DFT results

Calculations on ZnSnO2 (P4mm) with PBE+D3(BJ) (remark: doubtful) yield a directional harmonic mean hole mass ⟨1/m_h*⟩⁻¹ of 1.086 mₑ.